DFT-PBEsol run on interstitial B at the (011) twin boundary in MnP-type NiSi, 1.51 solute atoms per nm² (remark: not checked against measurements) finished: minimum E_seg with respect to an equivalent bulk NiSi site (negative if bound) = -0.37 eV